According to HISS+SOC, the (1 0 0) TaRh2Zn surface [I4/mmm] (4.1 Å thick film) has an electronic density of states near the Fermi level (within about 0.2 eV) of 0.577 states/eV per atom. At the DFT-HSE06 level, the (1 0 0) Ir5Rh4 surface [I4/mmm] (16.1 Å thick film) shows an electronic density of states near the Fermi level (within about 0.2 eV) of 0.811 states/eV per atom.